At the DFT-r2SCAN level, magnesium phosphide (Mg3P2) [P-3m1] shows a crystallographic density Dx of 2.30 g/cc, an energy above the convex hull of competing phases of 38 meV atom⁻¹ and an E_coh of 3.17 eV atom⁻¹. In experiments on Mg3P2 (anti-Mn2O3 type, Ia-3), the density is 2.06 g/cm³ (298 K).

According to DFT-r2SCAN, BaNa2Se4Si [I-42m] has a crystallographic density Dx of 4.13 g/cc and an E_coh of 3.73 eV atom⁻¹.

At the DFT-r2SCAN level, strontium palladium arsenide (SrPd2As2) [I4/mmm] shows a crystallographic density Dx of 7.52 g/cc, an energy above the convex hull of competing phases of 1 meV atom⁻¹, an E_coh of 3.99 eV atom⁻¹ and a density of states at the Fermi level of 0.37 per eV per atom.

According to r2SCAN+rVV10, Bi3ClO2S2 [I4mm] has a crystallographic density Dx of 7.55 g/cc and an E_coh of 3.66 eV atom⁻¹.